DFT results

## zirconium tantalum carbide ZrTa₄C₅ (C2/m, #12), under biaxial strain of +2.4% in the (001) plane, other dimensions fixed
DFT (r2SCAN) results
DOS near EF (about ±0.2 eV): 0.286 states/eV per atom
direction-averaged in-plane stress σip (positive for tension): 16.76 GPa